Simulation summary

Compound  Symmetry  Method  Remark  Magnetic moment [μB per atom]
tetragonal cesium lanthanum fluoride CsLaF$_4$  P4/mmm, tetragonal  r2SCANh  -  0.00
Ba2AuN  P-3m1  r2SCAN+rVV10  -  0.00
orthorhombic Si$_2$Te  Cmcm, orthorhombic  rev-vdW-DF2  -  0.00
purple bronze Mo$_6$TlO$_{17}$  -  DFT-r2SCAN  -  0.00
double perovskite OsCrCa$_2$O$_6$  -  DFT-PBE  -  0.00
monoclinic molybdenum beryllium boride MoBeB$_2$  C2/m, monoclinic  DFT-PBE  -  0.00
monoclinic lithium radium zinc oxide Li$_2$RaZn$_2$O$_4$  C2/m, monoclinic  DFT-PBEsol  -  0.00
cubic Na$_6$OTe$_2$  Fm$\bar{3}$m, cubic  r2SCAN+rVV10  -  0.00
tetragonal Y$_{12}$Pd$_2$Tl$_3$ intermetallic  I4/mmm, tetragonal  DFT-r2SCAN  -  0.00
triclinic Sr$_2$NiSe$_3$O$_9$  P$\bar{1}$, triclinic  r2SCAN+U  -  0.00
tetragonal zinc beryllium nitride ZnBe$_2$N$_2$  I4/mmm, tetragonal  r2SCAN+rVV10  -  0.00
orthorhombic RhBiSe$_2$S  Pnma, orthorhombic  r2SCAN+rVV10  -  0.00
monoclinic cobalt iron selenide CoFe$_2$Se$_4$  P2$_1$/m, monoclinic  DFT-r2SCAN  the magnetic order is undecided  0.00
tetragonal Sb$_2$SiO$_5$  P$\bar{4}$2$_1$m, tetragonal  DFT-PBE  -  0.00
rhombohedral cobalt niobium chloride CoNbCl$_6$  R$\bar{3}$, rhombohedral  r2SCAN+U  the magnetic order is undecided  0.00
cubic LiMnCoNi intermetallic  F$\bar{4}$3m, cubic  DFT-PBE  -  0.81